Computed values

Within PET-OMAD-S (machine-learned potential), tetragonal La3Sn in I4/mmm is found to have a G_Hill of 17.92 GPa, a Young's modulus (Voigt–Reuss–Hill average) of 47.40 GPa, an elastic modulus C11 of 64.08 GPa, an elastic modulus C12 of 49.87 GPa, an elastic modulus C13 of 27.65 GPa and an elastic modulus C33 of 65.29 GPa.
Within PET-OMat-S (machine-learned potential), orthorhombic Au2In in Cmc21 (remark: doubtful: it relaxed to a cell whose proportions differ from the given one's by over 8%) is found to have a G_Hill of 14.69 GPa, a Young's modulus (Voigt–Reuss–Hill average) of 41.65 GPa, a Hill-averaged Poisson ratio of 0.417, a longitudinal acoustic velocity (polycrystalline average) of 2.768 km/s, a transverse wave speed c_T in a polycrystalline solid of 1.043 km/s and a θ_D from elastic constants of 128.0 K.
Within PET-OMat-S (machine-learned potential), rhombohedral Cl6MnNa2Sn in R3 is found to have a G_Hill of 9.87 GPa, a Young's modulus (Voigt–Reuss–Hill average) of 26.42 GPa, an elastic modulus C11 of 40.85 GPa, an elastic modulus C12 of 20.74 GPa, an elastic modulus C13 of 21.23 GPa and an elastic modulus C33 of 37.41 GPa.
tetragonal In2ZnZr in I4/mmm was studied in PET-OMat-S (machine-learned potential), where its G_Hill equals 32.51 GPa, its Young's modulus (Voigt–Reuss–Hill average) equals 84.66 GPa, its elastic modulus C11 equals 95.70 GPa, its elastic modulus C12 equals 71.57 GPa, its elastic modulus C13 equals 50.59 GPa and its elastic modulus C33 equals 105.5 GPa.
Within MACE-MPA-0 (machine-learned potential), monoclinic Cu2HgS2SeSnTe in Cm is found to have a G_Hill of 16.14 GPa, a Young's modulus (Voigt–Reuss–Hill average) of 43.61 GPa, a Γ-point frequency of the computational cell's topmost phonon branch of 268.6 cm^-1, a ΔH_mix relative to Cu2HgSnS2Se2 (Fmm2) and Cu2HgSnS2Te2 (Fmm2) of 2.922 meV/atom, a Hill-averaged Poisson ratio of 0.351 and a longitudinal acoustic velocity (polycrystalline average) of 3.441 km/s.
rhombohedral GePRb in R3m was studied in PET-OMat-S (machine-learned potential), where its G_Hill equals 20.96 GPa, its Young's modulus (Voigt–Reuss–Hill average) equals 51.33 GPa, its elastic modulus C11 equals 64.61 GPa, its elastic modulus C12 equals 15.98 GPa, its elastic modulus C13 equals 13.14 GPa and its elastic modulus C33 equals 65.44 GPa.
Within GGA-PBEsol, YAgF4 in P4/mmm is found to have a G_Hill of 29.33 GPa, a Young's modulus (Voigt–Reuss–Hill average) of 79.16 GPa, an elastic modulus C11 of 154.4 GPa, an elastic modulus C12 of 75.78 GPa and an elastic modulus C13 of 53.66 GPa.
monoclinic FeRu3 in C2/m was studied in MACE-MPA-0 (machine-learned potential) (remark: not the ground state), where its G_Hill equals 150.5 GPa, its Young's modulus (Voigt–Reuss–Hill average) equals 374.8 GPa, its Hill-averaged Poisson ratio equals 0.245, its longitudinal acoustic velocity (polycrystalline average) equals 6.343 km/s, its transverse wave speed c_T in a polycrystalline solid equals 3.687 km/s and its θ_D from elastic constants equals 512.0 K.
tetragonal AgTi4 in I4/mmm was studied in SevenNet-l3i5 (machine-learned potential), where its G_Hill equals 20.13 GPa, its Young's modulus (Voigt–Reuss–Hill average) equals 56.83 GPa, its elastic modulus C11 equals 150.0 GPa, its elastic modulus C12 equals 91.63 GPa, its elastic modulus C13 equals 101.8 GPa and its elastic modulus C33 equals 103.6 GPa.
Within PET-OMat-S (machine-learned potential), tetragonal AgRuTi4 in P4/mmm is found to have a G_Hill of 60.95 GPa, a Young's modulus (Voigt–Reuss–Hill average) of 157.5 GPa, an elastic modulus C11 of 235.9 GPa, an elastic modulus C12 of 64.81 GPa, an elastic modulus C13 of 96.20 GPa and an elastic modulus C33 of 159.7 GPa.
tetragonal AgIrSc2 in P4/mmm was studied in MACE-MPA-0 (machine-learned potential), where its G_Hill equals 40.30 GPa, its Young's modulus (Voigt–Reuss–Hill average) equals 107.5 GPa, its elastic modulus C11 equals 182.7 GPa, its elastic modulus C12 equals 59.96 GPa, its elastic modulus C13 equals 85.84 GPa and its elastic modulus C33 equals 139.8 GPa.
Within MACE-MPA-0 (machine-learned potential), Li3AlGa2O6 in P-31m is found to have a G_Hill of 55.93 GPa, a Young's modulus (Voigt–Reuss–Hill average) of 146.0 GPa and a Hill-averaged Poisson ratio of 0.305.
Within PET-MAD-S 1.6 (machine-learned potential), tetragonal As2Ir2Sr in I4/mmm is found to have a G_Hill of 31.72 GPa, a Young's modulus (Voigt–Reuss–Hill average) of 85.02 GPa, an elastic modulus C11 of 195.5 GPa, an elastic modulus C12 of 69.69 GPa, an elastic modulus C13 of 51.40 GPa and an elastic modulus C33 of 105.9 GPa.
tetragonal Al4As4BSb in I-4m2 was studied in GGA-PBEsol, where its G_Hill equals 40.48 GPa, its Young's modulus (Voigt–Reuss–Hill average) equals 102.8 GPa, its elastic modulus C11 equals 133.2 GPa, its elastic modulus C12 equals 30.05 GPa and its elastic modulus C13 equals 54.57 GPa.
tetragonal La3SnZn2 in P4/mmm was studied in SevenNet-l3i5 (machine-learned potential), where its G_Hill equals 13.97 GPa, its Young's modulus (Voigt–Reuss–Hill average) equals 38.02 GPa, its elastic modulus C11 equals 54.16 GPa, its elastic modulus C12 equals 41.74 GPa, its elastic modulus C13 equals 40.30 GPa and its elastic modulus C33 equals 55.42 GPa.
Within PET-MAD-S 1.6 (machine-learned potential), rhombohedral mercuric fluorosilicate (HgSiF6) in R-3 is found to have a G_Hill of 12.43 GPa, a Young's modulus (Voigt–Reuss–Hill average) of 32.84 GPa, an elastic modulus C11 of 47.48 GPa, an elastic modulus C12 of 11.87 GPa, an elastic modulus C13 of 26.35 GPa and an elastic modulus C33 of 61.70 GPa.